Simulation summary

The (011) surface of Tb2TeS2 [Immm] was studied in HSE06, as a correction to r2SCAN+rVV10 (remark: 4f levels left out), where its ionization energy of the lowest-energy surface (HSE06) equals 6.04 eV and its EA (HSE06) equals 3.55 eV.
MgAg2GeTe4 [I-4] was studied in r2SCAN+rVV10, where its computed bandgap equals 0.6 eV.
Nb2Co3Ga [P63/mmc] was studied in r²SCAN, where its G equals 82 GPa and its modulus of elasticity equals 214 GPa.
Pd3Te [I-4] was studied in r²SCAN, where its atomic volume equals 17 Å³ per atom.
Bi2SrO4 [C2/m] was studied in HSE06, where its computed minimum direct energy gap equals 3.82 eV.
FeCo7 [Im-3m] was studied in PBEsol, where its G equals 53 GPa and its modulus of elasticity equals 149 GPa.
Ga2CoCr [Fm-3m] was studied in r²SCAN, where its ρ equals 7.99 g cm⁻³, its formation energy with respect to competing phases equals 51 meV/atom, its cohesive energy of the solid equals 3.58 eV/atom and its Fermi-level density of states equals 0.26 per eV per atom.
The (10-10) surface of Sc2InSe [P63/mmc] was studied in r²SCAN (remark: on (10−10), with the saddle 0.08 eV below the gas), where its ΔE‡_diss from NH3(g) (r²SCAN) equals 0.00 eV.